We ran r²SCAN on Li2Ba4SrGa2P4H2S2 (space group Imm2) and found that its bulk modulus is 50 GPa.
When Lu3BiMo2O12 (lutetium bismuth molybdenum oxide) (space group C2) is calculated with r2SCAN+U, the bulk modulus is 114 GPa.
We ran r²SCAN on Hf3TaBe4Ge4 (hafnium tantalum beryllium germanide) (space group P-3m1) and found that its bulk modulus is 152 GPa.
We ran r²SCAN on Ti4VN5 (space group I4/m) and found that its bulk modulus is 287 GPa.
When Mg4RhPd intermetallic (space group F-43m) is calculated with r²SCAN, the bulk modulus is 78 GPa.
We ran r2SCAN+rVV10 on Dy6MgSc2HfSe11S3 (space group P2/m) and found that its bulk modulus is 78 GPa.
When LiNi3B2 (lithium nickel boride) (space group P6_222) is calculated with r²SCAN, the bulk modulus is 195 GPa.
We ran r²SCAN on CsCdSb (cesium cadmium antimonide) (space group P4/nmm) and found that its bulk modulus is 19 GPa.
We ran GGA-PBEsol on Bi4Ta6Nb12O13 (bismuth tantalum niobium oxide) (space group P4/mmm) and found that its bulk modulus is 162 GPa.
We ran r2SCAN+rVV10 on LaY3Rh3PtSbTe3 (space group P6_3mc) and found that its bulk modulus is 106 GPa.
When PbCu2O2 (lead copper oxide) (space group C2/c) is calculated with r2SCAN+U, the bulk modulus is 57 GPa.
We ran GGA-PBEsol on NiCuSi4 (space group P4/mmm) and found that its bulk modulus is 136 GPa.